Ga5AlN6 [P3m1, No. 156]
functional: HSE
calculated lowest direct bandgap: 3.306 eV

Be2Hg2ZnS5 [I-4m2], -3.6% uniaxial strain along [110]
functional: HSE
calculated lowest direct bandgap: 1.990 eV

LuAt3 [Cmcm, No. 63], same cell size and shape as LaAt3
functional: DD-r²SCANH
calculated lowest direct bandgap: 2.613 eV

Sr2PdPtH8 [C2/m, No. 12]
functional: GGA-PBEsol
calculated lowest direct bandgap: 1.890 eV